Computed values

- reduced-density amorphous InGaZnO4 (ρ = 5.24 g cm⁻³), Zn atom (bonded to 3 O; 3.88 Å from the defect) at an O vacancy holding one H (charge -1; as H on metal; the missing O was bonded to 1 Ga and 2 Zn; nearest metals Zn at 1.6 Å, Ga at 1.7 Å, Zn at 2.1 Å, Zn at 2.8 Å and Zn at 3.7 Å): r2SCAN (remark: such values missed their lab check; a learned potential made the glass; it may ionize in a larger cell; metals trap two of the electrons, and in HSE06 such forms are almost never as stable as charge +1) ⁶⁷Zn C_Q 51.7 MHz, EFG asymmetry parameter η 0.47